| Compound | Case | Theory | Wiberg bond order from B to the ligand's alcohol O | Wiberg bond index (WBI) for B–O(carboxyl) | Minimum boron–hydroxide Wiberg bond index | Largest B–O(hydroxo) Wiberg bond index |
|---|---|---|---|---|---|---|
| aqueous species B(C4H4O6)(OH)2⁻ | tetrahedral, singlet, ligand bound by 1 alcohol O and 1 carboxyl O, protonated at alcohol O and carboxyl O; ligand, in any protonation state: L-tartrate | ωB97M-V/SMD//B3LYP-D4 with no outer waters | 0.69 | 0.62 | 0.80 | 0.89 |